First-principles data

Calculations on Ta [Im-3m] with GGA-PBE yield a DOS within ~0.2 eV of E_F of 1.265 states/eV per atom and a ⟨v_F⟩ of 6.303 10⁵ m/s. With GGA-PBE, we obtain for Y4Sb2O [#139] (on the lattice of Lu4Sb2O) a DOS within ~0.2 eV of E_F of 0.452 states/eV per atom. With DFT-LDA, we obtain for Cd2InSbO2 [#139] (at 7.5 GPa) a DOS within ~0.2 eV of E_F of 0.110 states/eV per atom. With r2SCAN+rVV10, we obtain for ZrTiSe4 [#164] a DOS within ~0.2 eV of E_F of 0.135 states/eV per atom. Calculations on VHfTaS6 [#156] with PBE+D3(BJ) yield a DOS within ~0.2 eV of E_F of 0.351 states/eV per atom, a spin polarisation in the vicinity of the Fermi level of 37.47 % and a maximum atom-resolved spin moment of 1.094 μ_B. Calculations on Ag2In2NF [#99] (at 10 GPa) with r²SCAN yield a DOS within ~0.2 eV of E_F of 0.125 states/eV per atom. Calculations on YAl2 [Fd-3m] (+1% biaxial strain in the (001) plane) with r²SCAN yield a DOS within ~0.2 eV of E_F of 0.529 states/eV per atom. With GGA-PBE, we obtain for fluorite-type NiSi2 (+3.6% shear strain between [001] and [110]) a DOS within ~0.2 eV of E_F of 0.307 states/eV per atom, a ⟨v_F⟩ of 6.518 10⁵ m/s, an E_strain of 3.535 meV per atom and a τ_shear of 2.489 GPa. Calculations on Ta2Zr3C5 [#187] with GGA-PBE yield a DOS within ~0.2 eV of E_F of 0.533 states/eV per atom. Calculations on Cr6GaAl [#200] with r²SCAN yield a DOS within ~0.2 eV of E_F of 0.658 states/eV per atom. Calculations on TaNb3C2N2 [#25] (-2.25% biaxial strain in the (100) plane) with TPSS (remark: doubtful: the k-mesh, or the interpolation on it, may be too coarse) yield a DOS within ~0.2 eV of E_F of 0.432 states/eV per atom. With vdW-DF, we obtain for K4NCl [#187] (remark: doubtful) a DOS within ~0.2 eV of E_F of 0.155 states/eV per atom.